{"formula": "CsKCuBr4", "sg": "P21/m", "xc": "r²SCAN+U+rVV10", "formation enthalpy [eV per atom]": -1.35}
{"formula": "TiPdGe", "sg": "P-62m", "xc": "DFT-r2SCAN", "formation enthalpy [eV per atom]": -0.70}
{"formula": "PdC6N2H18Cl2", "sg": "C2/m", "xc": "r²SCAN+rVV10", "formation enthalpy [eV per atom]": -0.31}
{"formula": "Am2Br5", "sg": "P21/m, #11", "xc": "r²SCAN+rVV10", "formation enthalpy [eV per atom]": -1.99}
{"formula": "AlPt3Pd12", "sg": "P4/mmm, #123", "xc": "DFT-r2SCAN", "formation enthalpy [eV per atom]": -0.17}
{"formula": "NbNiAuAl", "sg": "P4mm", "xc": "DFT-r2SCAN", "formation enthalpy [eV per atom]": -0.35}
{"formula": "NiCr3B6", "sg": "Amm2, #38", "xc": "DFT-r2SCAN", "formation enthalpy [eV per atom]": -0.33}
{"formula": "PtCs4Te", "sg": "P4/mmm, #123", "xc": "DFT-r2SCAN", "formation enthalpy [eV per atom]": -0.66}
{"formula": "C29H29NO8S2", "sg": "P1, #1", "xc": "r²SCAN+rVV10", "formation enthalpy [eV per atom]": -0.22}
{"formula": "GaRu2V2", "sg": "Cmcm, #63", "xc": "DFT-r2SCAN", "formation enthalpy [eV per atom]": -0.41}
{"formula": "ZnAuPd14", "sg": "Amm2, #38", "xc": "DFT-r2SCAN", "formation enthalpy [eV per atom]": -0.08}
{"formula": "Pt2LiK2O6", "sg": "C2/m, #12", "xc": "DFT-r2SCAN", "formation enthalpy [eV per atom]": -1.20}
{"formula": "PbHg2O2(SO4)", "sg": "P-1", "xc": "DFT-r2SCAN", "formation enthalpy [eV per atom]": -1.11}
{"formula": "KNa2SbCl6", "sg": "R3", "xc": "r²SCAN+rVV10", "formation enthalpy [eV per atom]": -1.74}
{"formula": "Ti5Ru4Ga", "sg": "P4/mmm", "xc": "DFT-r2SCAN", "formation enthalpy [eV per atom]": -0.74}
{"formula": "Zn4AuCa2Si3", "sg": "P-4m2, #115", "xc": "DFT-r2SCAN", "formation enthalpy [eV per atom]": -0.37}